Calculated properties

Compound & Space group & Functional & Average Ga-site bond length (14 nearest neighbors) [Å] \\
\hline
GaInAu4Ag2Mg4 & P2/m, no. 10 & r2SCAN & 3.020 \\